DFT results

gaseous CH3CH(CH3)NCHCH3
functional: PBE0-D3(BJ)
shortest C-H distance: 1.090 Å
longest C-H distance: 1.10 Å
shortest C-C distance: 1.490 Å
longest C-C distance: 1.52 Å
shortest C-N distance: 1.260 Å
longest C-N distance: 1.45 Å

gaseous CH3C(CH3)NCCH
functional: PBE0-D3(BJ)
shortest C-H distance: 1.060 Å
longest C-H distance: 1.09 Å
shortest C-C distance: 1.210 Å
longest C-C distance: 1.49 Å
shortest C-N distance: 1.280 Å
longest C-N distance: 1.33 Å

gaseous CH3CCl3⁺, doublet, in loosely held pieces, cation of: 1,1,1-trichloroethane
functional: ωB97X-D3(BJ)
shortest C-H distance: 1.089 Å
C-C distance: 1.467 Å
shortest C-Cl distance: 1.641 Å

gaseous cyclo[CH(CH2CH3)CH2CH2CH2CH2]
functional: PBE0-D3(BJ)
shortest C-H distance: 1.090 Å
longest C-H distance: 1.10 Å
shortest C-C distance: 1.520 Å
longest C-C distance: 1.54 Å

gaseous CF3OCH3⁻, doublet, in loosely held pieces, anion of: methyl trifluoromethyl ether
functional: ωB97X-D3(BJ)
shortest C-H distance: 1.083 Å
shortest C-O distance: 1.223 Å
shortest C-F distance: 1.422 Å

gaseous HMe-amd, HMe-amd: N,N'-dimethylacetamidine
functional: PBE0-D3(BJ)
shortest C-H distance: 1.090 Å
longest C-H distance: 1.10 Å
shortest C-N distance: 1.270 Å
longest C-N distance: 1.44 Å
C-C distance: 1.50 Å
N-H distance: 1.00 Å

gaseous BH2N(C(CH3)(NCH(CH3)2))(CH(CH3)2)
functional: PBE0-D3(BJ)
shortest C-H distance: 1.090 Å
longest C-H distance: 1.10 Å

gaseous NHiPr⁺, singlet, rearranged, cation of: isopropylaminyl radical
functional: ωB97X-D3(BJ)
shortest C-H distance: 1.089 Å
shortest C-C distance: 1.483 Å
shortest C-N distance: 1.290 Å
shortest N-H distance: 1.014 Å